Computed values

Compound, Space group, System, Functional, Remark, Result
zinc-blende carborundum, -, "Be_Si, most stable geometry for each charge state", DFT (r2SCAN), not checked against measurements, "defect relaxation volume in charge state -2 at EF = E_VBM -0.4 Å³; relaxation volume (charge state -2, electron reservoir at the CBM) 0.5 Å³; sensitivity of the defect formation energy to biaxial tensile strain in the (001) plane, charge state -2, electron chemical potential at the VBM 8 meV/%; ∂E_form/∂ε for [110] uniaxial loading with free lateral relaxation, tensile strain positive, charge -2, Fermi energy at the VBM 4 meV/%"
adsorbate-free Cu(111) surface, -, "ordered monolayer of the carboxylic acid C7HF5O2 (R-COOH → RCOO* + ½ H2, R = pentafluorophenyl), 3.04 molecules/nm², 1 per cell", rev-vdW-DF2, this kind of calculation missed its lab check, "monolayer thickness (top atom of the uncoated surface to top atom of the molecules, excluding H) 6.3 angstrom"
SiF4(ads) → SiF3(ads) + F(ads) on Mo(321) at a Si precoverage of 16.2 nm⁻², -, periodic surface cell of 1.11 square nanometres, r²SCAN+rVV10//rev-vdW-DF2, the same calculation in rev-vdW-DF2 missed its lab check on clean surfaces' barriers, "transition-state energy relative to the adsorbed reactant 1.17 eV; apparent activation barrier, referenced to the gas-phase reactant 0.88 eV"
ZrSiO4 (zirconium(IV) silicate), I41/amd, "W_i, using elemental reference phases for the atomic chemical potentials", hybrid DFT (HSE06), a lower state may be missing; a hybrid suits this metal reservoir poorly; not checked against measurements, "formation energy (EF = Eg/2) 6.00 eV; q minimizing the formation energy E_f(q) at EF = Eg/2 above the VBM 2 e; formation energy (charge +5, Fermi level at VBM) -9.01 eV; formation energy (charge +3, Fermi level at VBM) -3.59 eV; formation energy (charge +2, Fermi level at VBM) -0.45 eV; formation energy (charge +1, Fermi level at VBM) 3.77 eV"
diamond cubic elemental silicon, Fd-3m, "B_Si-Vac_Si pair, lowest-energy structure on the migration pathway", DFT (r2SCAN), a rival form or path lies close; this method missed its lab check, "P_min (q = -1, EF at VBM), lowest principal value of the elastic dipole tensor Pij (P > 0 for expansion) -14.7 eV; intermediate principal component of the defect elastic dipole in charge state -1, Fermi energy at the valence-band maximum, positive for a defect that expands the host -14.7 eV; largest principal elastic dipole component, q = -1, Fermi level referenced to and set at the VBM (positive sign for lattice dilation) -8.4 eV"
step in which adsorbed H2O and adsorbed I react to give adsorbed HI and adsorbed OH on Al/Ni-terminated NiAl(110), -, -, harmonic transition-state theory on r²SCAN+rVV10//rev-vdW-DF2, the same calculation in rev-vdW-DF2 missed its lab check on barriers, "log10 of the forward rate coefficient in s⁻¹ per surface site at 200 °C, for unit coverages of the reactants -2.0; log10 of the forward rate coefficient in s⁻¹ per surface site at 300 °C, for unit coverages of the reactants 0.4; log10 of the forward rate coefficient in s⁻¹ per surface site at 400 °C, for unit coverages of the reactants 2.1; log₁₀(k_−1/s⁻¹), reverse step, per site with θ = 1 for each reacting adsorbate, T = 300 °C 9.5"
"atomic F adsorbed on hydroxylated α-Al2O3(0001), with 15.3 bridging OH per nm²", -, adsorbate density 0.73 nm^-2, ωB97M-V//r²SCAN+rVV10, "not checked against measurements; at best metastable, as a reacted form is lower in r2SCAN+rVV10", Ead (negative values indicate attraction to the surface) -0.89 eV; adsorption energy with respect to 1/2 F2(g) -0.07 eV
the gas-phase reaction RuO4 + SiF(OSiH3)3 → RuO3(OSi(OSiH3)3)F, -, second reactant: a molecular model of a fluoride; surface modeled: silica, ωB97M-V//ωB97X-D3(BJ), -, Eckart transmission coefficient for the highest-energy transition state at 100 °C 1; Eckart transmission coefficient for the highest-energy transition state at 200 °C 1; Eckart transmission coefficient for the highest-energy transition state at 300 °C 1; Eckart transmission coefficient for the highest-energy transition state at 400 °C 1
bulk solid phase of LaCl3, P63/m, etch reaction LaCl3(s) + Hacac(g) → LaCl2(acac)(g) + HCl(g), HSE06-D3(BJ)//r²SCAN+rVV10, only r2SCAN+rVV10 has a lab check's verdict, ΔE_rxn per atom removed (overall reaction) 3.03 eV
the reaction AlH(CH3)F* → AlH(CH3)* + F* on Al/Rh-terminated RhAl(110), -, -, harmonic transition-state theory on rev-vdW-DF2, this method missed its lab check on barriers; the saddle has no imaginary mode on a rigid slab, log10 kf(200 °C) in s⁻¹ 2.8; log10 kf(300 °C) in s⁻¹ 4.6; log10 kf(400 °C) in s⁻¹ 5.9; log10 of the reactive sticking probability at 300 °C 0.0
"freestanding HfO2 membrane with (101) faces and 8 cation layers, derived from the polar oIII polymorph (Pca2_1)", -, "polar along c, each face carrying 3 NH3 per 36 Å² surface cell", r²SCAN+rVV10, not checked against measurements; it may have no barrier to the lower form; only metastable, "layer-resolved ECoN, cation layer 7 from the positive (P+) polar surface 6.4; layer-resolved ECoN, cation layer 8 from the positive (P+) polar surface 5.9"
a 5-atom Ag cluster on Ag(111), -, lowest flat-lying form, r²SCAN+rVV10, -, r_min(Ag-Ag) within the cluster 2.80 angstrom; nearest-neighbour distance to surface Ag 2.75 angstrom; net Bader charge of the cluster -0.01 e; net Hirshfeld spin moment of the cluster 0.0 μB; adhesion energy from a single-point free-cluster reference at the supported geometry (positive if bound) 6.68 eV
zinc-blende GeSi, F-43m, "Pd_Si, using elemental reference phases for the atomic chemical potentials", r²SCAN with HSE06 band edges, not checked against measurements, formation energy (EF = Eg/2) 1.16 eV; q minimizing the formation energy E_f(q) at EF = Eg/2 above the VBM 0.00 e
gas-phase ion-pair formation e⁻ + ZnEt2(py) → ZnEt(py)⁺ + C2H5⁻ + e⁻, -, py: pyridine, r²SCAN-D4//ωB97X-D3(BJ), not checked against measurements, 0 K thermochemical limit for the reaction 7.65 eV
reaction of [WO2F3(OH)]²⁻ with HF in water to give [WO2F4]²⁻ and H2O, -, -, ωB97M-V/SMD//B3LYP-D4 with 12 explicit outer waters, "not checked against measurements, and ωB97M-V/SMD's mean absolute error on binding constants is 1.8 log units", log10 equilibrium constant (25 °C) 5.7; standard reaction free energy ΔG° at 25 °C -32.8 kJ mol⁻¹
alpha-germanium(II) telluride, -, Al_i, DD-RSH-CAM, "a charge may not be stable; a lower state may be missing; spin-orbit coupling matters here, and is left out; this method missed its lab check", charge-state transition level (3+/+) referenced to the VBM 0.08 eV; charge-state transition level (3+/+) under the CBM 0.47 eV
"initially bare Al(110), after adsorbing 6.7 H per nm²", -, "removal of one surface atom as AlH3(g), 0.90 nm² cell", r²SCAN+rVV10, "not checked against measurements; a rebuilt layer, which a real surface needn't reach; an upper bound", "energy of removal at the most favourable site found, using surface ligands where any are needed 1.88 eV"
the gas-phase reaction Hf(iBu)Cl3 → HfHCl3 + Me2C=CH2, -, -, PBE0-D3(BJ), not checked against measurements; the saddle lies below the separated products, single-step enthalpy barrier at 298 K 103.0 kJ mol⁻¹; entropy of activation at 298 K and 1 bar (one step) -9 J/(mol K)
hydroxylated wurtzite ZnO(0001) surface with 5.6 OH per nm² in bridge sites, -, "Cl atom (in ClH2Si; bonded to Si) of the adsorbed product of the step O-H* + SiH2Cl2 → O-SiH2Cl* + HCl, 0.92 nm⁻² coverage", HSE06 ΔSCF on r²SCAN+rVV10 geometries, not checked against measurements; the slab has an unscreened polarization field; the product may have lower forms, chemical shift ΔEb of the chlorine 2p3/2 binding energy relative to chlorine bonded to silicon in SiH2Cl2 vapour -2.85 eV
Mo interstitial in a-Ta4N5, -, "largest-void insertion with ionic relaxation, mean of the per-site values", PBEsol on r²SCAN geometries, not checked against measurements; a learned potential made the glass; the glass settled further at some sites, solution energy referenced to bulk Mo 0.64 eV
amorphous InGaZnO4, -, "Zn atom (neighbours O at 1.97, 2.02, 2.03 and 2.21 Å; H at 1.75 Å; nearest metal Zn at 2.85 Å; 1.75 Å from the defect) at interstitial H (charge -1; as H on metal; nearest metals Zn at 1.8 Å, In at 1.8 Å, In at 2.6 Å, In at 3.2 Å and Ga at 3.3 Å)", LAK ΔSCF on r²SCAN geometries, "not checked against measurements; a learned potential made the glass; usually not the lowest form at this charge; includes a lasting rearrangement of the glass; without the cell's charged background, about 0.2 eV higher per unit of positive charge", "EB(Zn 2p) − ⟨EB(Zn 2p, defect-free film)⟩ -0.08 eV"
"gas-phase dissociation Mo(C4H6)(CO)3⁺ → Mo(CO)3 + 1,3-C4H6⁺", -, ligand: butadiene, ωB97M-V//ωB97X-D3(BJ), not checked against measurements, energy change on dissociation at 0 K 3.91 eV
hydroxylated m-ZrO2(-111) with 4.5 bridging OH/nm², -, "reaction Ru(tmm)(CO)3 → Ru(tmm)(CO)2* + CO (Ru(tmm)(CO)3 = tricarbonyl(trimethylenemethane)ruthenium) at a full inhibitor layer of aniline (bound by aniline + OH* → C6H6N* + H2O; 2.3 per nm²), 1.33 nm² periodic slab model", r²SCAN+rVV10, -, Bader charge on the reacting O atom in the transition state -1.34 e; Bader charge on the reacting Ru atom in the transition state 0.85 e; Bader charge on the reacting C atom in the transition state 0.97 e
a free-standing (11-20) film of 10 cation layers cut from wurtzite (P63mc) GaN, -, bare, one-shot HSE06 on r²SCAN+rVV10 orbitals and geometries, not checked against measurements, surface energy (mean of both faces) 1.87 J m-2; total energy with respect to the bulk wurtzite structure (space group P63mc) 334.8 meV per cation